Computed values

r²SCAN with half a core hole gives an O atom (neighbours Ga at 1.92 Å (which has 4 O), Ga at 1.93 Å (4 O), Zn at 2.22 Å (4 O), Zn at 2.25 Å (4 O); 1.72 Å from the defect) at an O vacancy (charge +2; the missing O was bonded to 2 Ga and 1 Zn; nearest metals Ga at 2.0 Å, Zn at 2.1 Å, Zn at 2.7 Å, Ga at 3.2 Å and Ga at 3.2 Å) in amorphous multicomponent oxide with In, Ga and Zn cations in a mole ratio of 2:3:1 (broadened by 1 eV, energy scale aligned to the experimental peak of ZnO) (remark: such values missed their lab check; a learned potential made the glass; includes a lasting rearrangement of the glass) an O K-edge absorption threshold (taken at a cross-section of 0.25 Mb) of 532.50 eV, an O K-edge absorption centroid position in the 528–548 eV window of 538.46 eV, an O K-edge XAS peak position (1st of 2 peaks) of 534.8 eV and a position of the 2nd of 2 oxygen K-edge absorption peaks of 536.5 eV.

LAK on r²SCAN geometries predicts that a metal with a share of the trapped electrons at interstitial H (charge -1; with two electrons trapped on metals) in amorphous multicomponent oxide with In, Ga and Zn cations in a mole ratio of 1:1:4 (remark: such values missed their lab check; a learned potential made the glass; most sites may ionize in a larger cell; most sites include a lasting rearrangement of the glass; most sites are probably less stable than at charge +1) has a mean absolute ⁶⁷Zn quadrupolar coupling constant C_Q over 15 sites where that atom is Zn of 18.0 MHz, a ⁶⁷Zn NMR quadrupolar coupling magnitude abs(C_Q), lowest of 15 Zn sites of 11.5 MHz, a ⁶⁷Zn C_Q magnitude (max of 15 Zn sites) of 31.2 MHz and a ⁶⁷Zn C_Q magnitude std. dev. (1σ, 15 Zn sites) of 5.9 MHz.